Simulation summary

- non-crystalline Ga-Zn oxide of metal composition Ga:Zn = 1:1, O atom (bonded to 1 Ga and 3 Zn; 3.48 Å from the defect) at an O vacancy (charge +2; the missing O was bonded to 2 Ga and 1 Zn; nearest metals Zn at 2.1 Å, Ga at 2.1 Å, Ga at 2.5 Å, Ga at 3.1 Å and Ga at 3.7 Å): r²SCAN (remark: not checked against measurements; a learned potential made the glass; includes a lasting rearrangement of the glass; without the cell's charged background, about 0.2 eV higher per unit of positive charge; with the core hole its sign may differ) initial-state contribution to the O 1s binding energy shift from the average over O atoms in the defect-free film 0.08 eV, change in the atom's initial-state O 1s binding energy on introducing the defect 0.27 eV
- non-crystalline In-Ga oxide of metal composition In:Ga = 1:1, O atom (bonded to 3 In and 1 Ga; 2.89 Å from the defect) at an O vacancy with one H 2.1 Å away (charge -1; as H on metal; the missing O was bonded to 2 In and 1 Ga; the metals nearest to the vacant site are Ga at 1.6 Å, In at 2.0 Å, In at 2.2 Å, In at 3.7 Å and Ga at 3.7 Å): r²SCAN (remark: not checked against measurements; a learned potential made the glass; it may ionize in a larger cell; metals trap two of the electrons, and in HSE06 such forms are almost never as stable as charge +1; without the cell's charged background, about 0.2 eV higher per unit of positive charge; with the core hole its sign may differ) initial-state contribution to the O 1s binding energy shift from the average over O atoms in the defect-free film 0.50 eV, change in the atom's initial-state O 1s binding energy on introducing the defect -0.13 eV
- amorphous In-Ga-Zn oxide (In:Ga:Zn = 2:3:1), interstitial H (charge +1): r²SCAN (remark: not checked against measurements; a learned potential made the glass; without the cell's charged background, about 0.2 eV higher per unit of positive charge; with the core hole its sign may differ; some sites aren't minima in HSE06; some sites include a lasting rearrangement of the glass) site-averaged initial-state chemical shift of the O 1s binding energy (mean for O up to 4 Å from the defect, OH groups excluded, relative to their own defect-free values, 34 defect sites) 0.10 eV, initial-state chemical shift of the O 1s binding energy (average for O up to 4 Å from the defect, OH groups excluded, relative to their own defect-free values, lower end of the range over 34 sites) -0.15 eV, highest of 34 per-site averages of the initial-state O 1s XPS binding energy shift for non-hydroxyl oxygen within 4 Å of the defect, with respect to the same atoms in its absence 0.25 eV
- non-crystalline In-Ga oxide of metal composition In:Ga = 2:1, O atom (bonded to 3 In and 1 Ga; 2.59 Å from the defect) at an O vacancy (charge 0; the missing O was bonded to 2 In and 2 Ga; nearest metals In at 1.8 Å, Ga at 1.8 Å, In at 2.1 Å, Ga at 2.3 Å and Ga at 3.7 Å): r²SCAN (remark: not checked against measurements; a learned potential made the glass; with the core hole its sign may differ) initial-state contribution to the O 1s binding energy shift from the average over O atoms in the defect-free film 0.00 eV, change in the atom's initial-state O 1s binding energy on introducing the defect -0.07 eV
- amorphous mixed oxide of indium, gallium and zinc in the atomic proportions 2:1:3, O atom (bonded to 2 In and 2 Zn; 2.77 Å from the defect) at an O vacancy (charge +2; the missing O was bonded to 2 In and 1 Zn; nearest metals Zn at 2.1 Å, In at 2.4 Å, In at 2.8 Å, Zn at 3.1 Å and Zn at 3.1 Å): r²SCAN (remark: not checked against measurements; a learned potential made the glass; includes a lasting rearrangement of the glass; without the cell's charged background, about 0.2 eV higher per unit of positive charge; with the core hole its sign may differ) initial-state contribution to the O 1s binding energy shift from the average over O atoms in the defect-free film 0.07 eV, change in the atom's initial-state O 1s binding energy on introducing the defect 0.26 eV
- amorphous mixed oxide of indium, gallium and zinc in the atomic proportions 5:1:6, O atom (bonded to 4 In; 3.36 Å from the defect) at an O vacancy (charge +2; the missing O was bonded to 1 In and 3 Zn; nearest metals Zn at 2.2 Å, In at 2.3 Å, Zn at 2.3 Å, Zn at 2.9 Å and Zn at 3.7 Å): r²SCAN (remark: not checked against measurements; a learned potential made the glass; includes a lasting rearrangement of the glass; without the cell's charged background, about 0.2 eV higher per unit of positive charge; with the core hole its sign may differ) initial-state contribution to the O 1s binding energy shift from the average over O atoms in the defect-free film 0.66 eV, change in the atom's initial-state O 1s binding energy on introducing the defect 0.24 eV
- amorphous mixed oxide of indium, gallium and zinc in the atomic proportions 2:1:2, O atom (bonded to 1 In and 2 Zn; 3.79 Å from the defect) at an O vacancy with one H 3.5 Å away (charge -1; as H on metal; the missing O was bonded to 1 In, 1 Ga and 1 Zn; the metals nearest to the vacant site are Zn at 1.7 Å, In at 1.9 Å, In at 2.4 Å, Zn at 3.3 Å and In at 3.4 Å): r²SCAN (remark: not checked against measurements; a learned potential made the glass; it may ionize in a larger cell; metals trap two of the electrons, and in HSE06 such forms are almost never as stable as charge +1; without the cell's charged background, about 0.2 eV higher per unit of positive charge; with the core hole its sign may differ) initial-state contribution to the O 1s binding energy shift from the average over O atoms in the defect-free film -0.23 eV, change in the atom's initial-state O 1s binding energy on introducing the defect 0.04 eV
- amorphous mixed oxide of indium, gallium and zinc in the atomic proportions 3:1:1, O atom (bonded to 3 In and 1 Zn; to 3 In without the defect; 3.90 Å from the defect) at interstitial H (charge +1; as a hydroxyl; nearest metals Zn at 2.3 Å, Zn at 2.5 Å, In at 2.6 Å, In at 2.8 Å and In at 2.8 Å): r²SCAN (remark: not checked against measurements; a learned potential made the glass; includes a lasting rearrangement of the glass; without the cell's charged background, about 0.2 eV higher per unit of positive charge; with the core hole its sign may differ) initial-state contribution to the O 1s binding energy shift from the average over O atoms in the defect-free film 0.25 eV, change in the atom's initial-state O 1s binding energy on introducing the defect 0.27 eV
- non-crystalline Ga-Zn oxide of metal composition Ga:Zn = 1:2, O atom (bonded to 1 Ga and 2 Zn; to 1 Ga and 3 Zn without the defect; 2.80 Å from the defect) at interstitial H (charge +1; as a hydroxyl; nearest metals Zn at 2.4 Å, Zn at 2.5 Å, Ga at 2.6 Å, Zn at 2.7 Å and Ga at 3.4 Å): r²SCAN (remark: not checked against measurements; a learned potential made the glass; includes a lasting rearrangement of the glass; without the cell's charged background, about 0.2 eV higher per unit of positive charge; with the core hole its sign may differ) initial-state contribution to the O 1s binding energy shift from the average over O atoms in the defect-free film -0.44 eV, change in the atom's initial-state O 1s binding energy on introducing the defect -0.75 eV
- non-crystalline In-Zn oxide of metal composition In:Zn = 1:2, O atom (bonded to 1 In and 3 Zn; 3.33 Å from the defect) at an O vacancy (charge 0; the missing O was bonded to 4 Zn; nearest metals Zn at 1.4 Å, Zn at 1.6 Å, Zn at 1.7 Å, Zn at 2.3 Å and Zn at 3.1 Å): r²SCAN (remark: not checked against measurements; a learned potential made the glass; with the core hole its sign may differ) initial-state contribution to the O 1s binding energy shift from the average over O atoms in the defect-free film -0.31 eV, change in the atom's initial-state O 1s binding energy on introducing the defect 0.07 eV
- non-crystalline In-Ga oxide of metal composition In:Ga = 1:5, O atom (bonded to 1 In and 2 Ga; 3.56 Å from the defect) (the lower in shift of 2 such) at an O vacancy holding one H (charge +1; as H on metal; the missing O was bonded to 3 Ga; nearest metals Ga at 1.8 Å, Ga at 1.9 Å, Ga at 2.2 Å, Ga at 3.6 Å and Ga at 3.8 Å): r²SCAN (remark: not checked against measurements; a learned potential made the glass; without the cell's charged background, about 0.2 eV higher per unit of positive charge; with the core hole its sign may differ) initial-state contribution to the O 1s binding energy shift from the average over O atoms in the defect-free film -0.01 eV, change in the atom's initial-state O 1s binding energy on introducing the defect 0.04 eV
- amorphous In-Zn oxide (In:Zn = 5:1), O atom (bonded to 3 In and 1 Zn; 3.71 Å from the defect) at an O vacancy (charge 0; the missing O was bonded to 3 In; nearest metals In at 1.8 Å, In at 1.9 Å, In at 2.2 Å, Zn at 3.4 Å and Zn at 3.5 Å): r²SCAN (remark: not checked against measurements; a learned potential made the glass; it may ionize in a larger cell; includes a lasting rearrangement of the glass; with the core hole its sign may differ) initial-state contribution to the O 1s binding energy shift from the average over O atoms in the defect-free film -0.14 eV, change in the atom's initial-state O 1s binding energy on introducing the defect -0.19 eV
- non-crystalline In-Zn oxide of metal composition In:Zn = 1:1, O atom (bonded to 3 In and 1 Zn; 3.03 Å from the defect) at an O vacancy holding one H (charge -1; as H on metal; the missing O was bonded to 1 In and 2 Zn; nearest metals Zn at 1.7 Å, In at 1.9 Å, Zn at 2.0 Å, Zn at 3.1 Å and Zn at 3.4 Å): r²SCAN (remark: not checked against measurements; a learned potential made the glass; it may ionize in a larger cell; metals trap two of the electrons, and in HSE06 such forms are almost never as stable as charge +1; without the cell's charged background, about 0.2 eV higher per unit of positive charge; with the core hole its sign may differ) initial-state contribution to the O 1s binding energy shift from the average over O atoms in the defect-free film -0.17 eV, change in the atom's initial-state O 1s binding energy on introducing the defect -0.09 eV
- non-crystalline Ga-Zn oxide of metal composition Ga:Zn = 2:1, O atom (bonded to 2 Ga and 1 Zn; 3.20 Å from the defect) at interstitial H (charge +1; as a hydroxyl; nearest metals Zn at 2.4 Å, Ga at 2.5 Å, Ga at 2.8 Å, Ga at 2.8 Å and Ga at 2.9 Å): r²SCAN (remark: not checked against measurements; a learned potential made the glass; includes a lasting rearrangement of the glass; without the cell's charged background, about 0.2 eV higher per unit of positive charge; with the core hole its sign may differ) initial-state contribution to the O 1s binding energy shift from the average over O atoms in the defect-free film 0.74 eV, change in the atom's initial-state O 1s binding energy on introducing the defect -0.02 eV
- a-InGaZnO₄ at a low density of 5.24 g/cm³, O atom (bonded to 1 In, 1 Ga and 2 Zn; 3.43 Å from the defect) at interstitial H (charge +1; as a hydroxyl; nearest metals Ga at 2.4 Å, In at 2.6 Å, Zn at 2.7 Å, Ga at 2.9 Å and Zn at 3.4 Å): r²SCAN (remark: not checked against measurements; a learned potential made the glass; without the cell's charged background, about 0.2 eV higher per unit of positive charge; with the core hole its sign may differ) initial-state contribution to the O 1s binding energy shift from the average over O atoms in the defect-free film 0.61 eV, change in the atom's initial-state O 1s binding energy on introducing the defect 0.56 eV
- non-crystalline Ga-Zn oxide of metal composition Ga:Zn = 1:5, O atom (neighbours Zn at 1.97 Å (which has 3 O), Zn at 1.98 Å (4 O), Zn at 1.98 Å (3 O), Zn at 1.98 Å (4 O); 2.65 Å from the defect) at an O vacancy (charge 0; the missing O was bonded to 4 Zn; nearest metals Zn at 1.5 Å, Zn at 1.8 Å, Zn at 1.9 Å, Zn at 2.5 Å and Zn at 3.3 Å): r²SCAN (remark: not checked against measurements; a learned potential made the glass; with the core hole its sign may differ) initial-state contribution to the O 1s binding energy shift from the average over O atoms in the defect-free film 0.03 eV, change in the atom's initial-state O 1s binding energy on introducing the defect 0.33 eV
- amorphous mixed oxide of indium, gallium and zinc in the atomic proportions 10:1:1, O atom (neighbours In at 2.07 Å (which has 5 O), In at 2.18 Å (6 O), In at 2.18 Å (6 O); 1.93 Å from the defect) at an O vacancy (charge +2; the missing O was bonded to 4 In; nearest metals In at 2.1 Å, In at 2.2 Å, In at 2.5 Å, In at 2.7 Å and In at 3.0 Å): r²SCAN (remark: not checked against measurements; a learned potential made the glass; includes a lasting rearrangement of the glass; without the cell's charged background, about 0.2 eV higher per unit of positive charge; with the core hole its sign may differ) initial-state contribution to the O 1s binding energy shift from the average over O atoms in the defect-free film -0.36 eV, change in the atom's initial-state O 1s binding energy on introducing the defect -0.46 eV
- non-crystalline In-Ga oxide of metal composition In:Ga = 3:1, O atom (bonded to 4 In; to 3 In without the defect; 3.26 Å from the defect) at an O vacancy with one H 3.6 Å away (charge -1; as H on metal; the missing O was bonded to 3 In and 1 Ga; the metals nearest to the vacant site are Ga at 1.3 Å, In at 1.7 Å, In at 2.6 Å, In at 2.6 Å and In at 3.7 Å): r²SCAN (remark: not checked against measurements; a learned potential made the glass; metals trap two of the electrons, and in HSE06 such forms are almost never as stable as charge +1; without the cell's charged background, about 0.2 eV higher per unit of positive charge; with the core hole its sign may differ) initial-state contribution to the O 1s binding energy shift from the average over O atoms in the defect-free film -0.15 eV, change in the atom's initial-state O 1s binding energy on introducing the defect 0.10 eV
- amorphous mixed oxide of indium, gallium and zinc in the atomic proportions 3:1:2, O atom (bonded to 1 In, 1 Ga and 2 Zn; to 2 In, 1 Ga and 1 Zn without the defect; 3.15 Å from the defect) at interstitial H (charge -1; as a hydroxyl; nearest metals Zn at 2.4 Å, Zn at 2.5 Å, Ga at 2.9 Å, Ga at 3.2 Å and In at 3.3 Å): r²SCAN (remark: not checked against measurements; a learned potential made the glass; it may ionize in a larger cell; metals trap two of the electrons, and in HSE06 such forms are almost never as stable as charge +1; includes a lasting rearrangement of the glass; without the cell's charged background, about 0.2 eV higher per unit of positive charge; with the core hole its sign may differ) initial-state contribution to the O 1s binding energy shift from the average over O atoms in the defect-free film -0.52 eV, change in the atom's initial-state O 1s binding energy on introducing the defect -0.07 eV
- non-crystalline In-Zn oxide of metal composition In:Zn = 2:1, O atom (bonded to 3 In and 1 Zn; 3.51 Å from the defect) at an O vacancy holding two H (charge 0; as two H on metals; the missing O was bonded to 4 In; nearest metals In at 1.9 Å, In at 2.1 Å, In at 2.4 Å, In at 2.6 Å and In at 3.4 Å): r²SCAN (remark: not checked against measurements; a learned potential made the glass; with the core hole its sign may differ) initial-state contribution to the O 1s binding energy shift from the average over O atoms in the defect-free film -0.27 eV, change in the atom's initial-state O 1s binding energy on introducing the defect -0.01 eV
- amorphous mixed oxide of indium, gallium and zinc in the atomic proportions 1:3:6, O atom (neighbours Ga at 1.83 Å (which has 4 O), Ga at 1.84 Å (4 O), Zn at 1.99 Å (4 O)), pristine, quenched model 7: r²SCAN (remark: not checked against measurements; a learned potential made the glass) initial-state contribution to the O 1s binding energy shift from the average over O atoms in the defect-free film -0.09 eV
- non-crystalline Ga-Zn oxide of metal composition Ga:Zn = 5:1, O atom (bonded to 4 Ga; 2.83 Å from the defect) at an O vacancy holding two H (charge 0; as two H on metals; the missing O was bonded to 3 Ga; nearest metals Ga at 1.9 Å, Ga at 2.1 Å, Ga at 2.6 Å, Ga at 3.0 Å and Ga at 3.4 Å): r²SCAN (remark: not checked against measurements; a learned potential made the glass; with the core hole its sign may differ) initial-state contribution to the O 1s binding energy shift from the average over O atoms in the defect-free film 0.62 eV, change in the atom's initial-state O 1s binding energy on introducing the defect -0.16 eV
- amorphous mixed oxide of indium, gallium and zinc in the atomic proportions 1:1:2, O atom (bonded to 2 In and 2 Zn; 2.94 Å from the defect) at an O vacancy (charge +2; the missing O was bonded to 4 In; nearest metals In at 2.3 Å, In at 2.4 Å, In at 2.4 Å, Zn at 2.8 Å and In at 3.3 Å): r²SCAN (remark: not checked against measurements; a learned potential made the glass; includes a lasting rearrangement of the glass; without the cell's charged background, about 0.2 eV higher per unit of positive charge; with the core hole its sign may differ) initial-state contribution to the O 1s binding energy shift from the average over O atoms in the defect-free film 0.58 eV, change in the atom's initial-state O 1s binding energy on introducing the defect 0.24 eV
- non-crystalline In-Zn oxide of metal composition In:Zn = 1:5, O atom (bonded to 1 In and 3 Zn; 3.84 Å from the defect) at interstitial H (charge -1; as a hydroxyl; nearest metals Zn at 2.4 Å, Zn at 2.5 Å, Zn at 2.7 Å, Zn at 2.8 Å and Zn at 2.8 Å): r²SCAN (remark: not checked against measurements; a learned potential made the glass; it may ionize in a larger cell; metals trap two of the electrons, and in HSE06 such forms are almost never as stable as charge +1; without the cell's charged background, about 0.2 eV higher per unit of positive charge; with the core hole its sign may differ) initial-state contribution to the O 1s binding energy shift from the average over O atoms in the defect-free film -0.22 eV, change in the atom's initial-state O 1s binding energy on introducing the defect 0.03 eV